Computed values

Formula & Symmetry & Case & Method & Result \\
\hline
RhNbGe(012) surface & Pnma & - & DFT-r2SCAN & work function Φ 4.34 eV \\
Cd2Hg2MgTe5 & I-4m2 & - & r²SCAN+rVV10 & calculated density 6.22 g cm⁻³; energy relative to competing phases 4 meV per atom; energy of cohesion 2.32 eV atom⁻¹ \\
AlTa3 & Pm-3n & - & DFT-r2SCAN & calculated density 13.61 g cm⁻³; energy relative to competing phases 76 meV per atom; energy of cohesion 7.02 eV atom⁻¹; D(EF) 1.35 per eV per atom \\
Ta2MgO6 & P4_2/mnm & V_O[0] center, oxygen-rich environment & DFT-r2SCAN & E_form 6.93 eV \\
Zr2TlC & P63/mmc & (0001) surface & DFT-r2SCAN & ΔE_F* (r2SCAN) -3.275 eV \\
VTl3O4 & Imm2 & - & r²SCAN+rVV10 & theoretical direct band gap 2.73 eV \\
double perovskite WZnBa2O6(110) surface & - & - & r²SCAN+rVV10 & γ_surf 1.19 J/m² \\
ScAsO3 & R3m & - & r²SCAN+rVV10 & total magnetic moment per atom 0.00 Bohr magnetons per atom \\
Zn3Ti3C & Fd-3m & - & r²SCAN, for its lowest face & surface energy 1.98 J/m²; work function Φ 4.05 eV \\
CrCo5 & Amm2 & - & DFT-r2SCAN & volume 10.9 Å³ per atom \\
ordered Hg0.5Zn0.5O & C2/c & - & DFT-HSE06 & theoretical direct band gap 2.65 eV \\
CdGe2Te3 & Immm & - & r²SCAN+rVV10 & K0 55 GPa \\